Calculated properties

With DFT (PBEsol), we obtain for cleavage through a sheet of Cr on Co sites in the (0001) plane of Co (P63/mmc) (4.78 Cr per nm² or 1 per 4 primitive cells of the plane, neutral cell, cut between atomic planes 1.98 Å apart) (remark: not checked against measurements) a change in rigid work of separation per Cr atom relative to the pure crystal of 0.22 eV, a maximum traction under rigid separation of 36.5 GPa and a relative change in peak traction with respect to the pure crystal of 0.7 %.